Within GGA-PBEsol, a neutral N interstitial in BaMg4In8 (C2/m) (26-atom cell, from the pure elements) is found to have a defect formation enthalpy ΔH$_f$ of 0.29 eV.
Within HISS, a (1 0 0) slab of Mn$_2$AlSi (I4/mmm) (3.7 Å thick film) (remark: doubtful) is found to have a density of states N(E) averaged over approximately E$_F$ ± 0.2 eV of 0.452 states/eV per atom and a degree of spin polarisation around E$_F$ of 2.10 %.
Within PBEsol+DMFT, FeNi$_2$ (P$\bar{6}$2m) is found to have a max. long-lived d moment (PM state) of 2.377 μB and a maximum short-time (τ = 0) d-shell moment of 2.662 μB.
Hf$_2$Zr$_7$ (P$\bar{6}$2m) was studied in HSE06, where its density of states N(E) averaged over approximately E$_F$ ± 0.4 eV equals 0.808 states/eV per atom.